SnTiBr₆ (Fm3̄m, cubic) / B3LYP / computed minimum direct band gap 2.488 eV / median energy of optical transitions 4.000 eV
Sr₂CaBr₆ (C2/m, monoclinic), +1.5% uniaxial strain along [001], other dimensions held / HSE06+D3 / computed minimum direct band gap 5.464 eV / E_strained − E_unstrained 0.670 meV/atom / uniaxial stress (tension positive) 0.490 GPa